compound  symmetry  case  functional  remark  result
low-density amorphous InGaZnO4 (5.53 g/cm³)  -  Ga atom (bonded to 5 O; to 4 O without the defect; 2.95 Å from the defect) at interstitial H (charge -1; as a hydroxyl; nearest metals Ga at 2.4 Å, In at 2.6 Å, In at 2.7 Å, Ga at 2.7 Å and Ga at 2.9 Å)  HSE06 on r2SCAN geometries  such values missed their lab check; a learned potential made the glass; metals trap two of the electrons, and in HSE06 such forms are almost never as stable as charge +1  quadrupole coupling C_Q of ⁷¹Ga -20.5 MHz
Ru  P63/mmc  free-standing 0.7 nm thick (10-10) film, 6 atomic layers, both faces Ru-terminated and cut 0.78 Å above the next layer, with 8.7 N atoms/nm² adsorbed in an ordered layer on the top face  PBEsol on rescaled r2SCAN geometries  functionals differ widely on its moments  density of states at the Fermi level (per atom of the conductor) 1.18 states/(eV atom)
conversion of one MoO2Cl2(g) with 3 H2(g) to Mo(s), releasing 2 HCl(g) and 2 H2O(g)  -  -  ωB97M-V with measured sublimation enthalpies  this method missed its lab check  reaction enthalpy at 298 K -1.22 eV
monoclinic HfO2  -  Si-on-Hf substitution (SiHf), charge -1, spin 1/2, about C1 symmetry, nucleus: O with 3 Hf at 2.05 to 2.15 Å, 2.74 Å from the atom with the most spin  HSE  -  net p spin on the atom (in its PAW sphere) 0.012 electrons
dried amorphous SiO2, with strained, exposed Si and 1.4 free OH per nm²  -  Mo(CO)6 adsorbed, 1.45 nm² cell  r2SCAN+rVV10  one patch of a glass that a learned potential made; the slab has a lower form  shortest distance from the molecule's O to the surface's Si 3.15 Å; net Bader charge of the adsorbed molecule -0.02 e
reaction intermediate of RhCl(PF3)2 + AlH3 → RhH(PF3)2 + AlH2Cl (ligand exchange, gas phase)  -  total spin 0, having both the existing and the new bonds  ωB97X-D3(BJ)  -  Al-Cl distance (bond that the reaction forms) 2.24 Å; Al-Cl Mayer bond order (bond that the reaction forms) 0.71
the aqueous equilibrium [CoF5(H2O)]²⁻ ⇌ [CoF5(OH)]³⁻ + H⁺  -  -  r2SCAN-D4/SMD//B3LYP-D4 with 12 explicit outer waters  the same calculation in ωB97M-V/SMD missed its lab check; the method's mean absolute error on like measurements is 2.6 log units; a species may have a lower form  pKa at 25 °C 7.6
Al7BN8  No. 8  interstitial O (O_i), alloy with ordered site occupancies  HSE  -  distance from the O atom to its nearest neighbour, Al (charge -2) 1.95 Å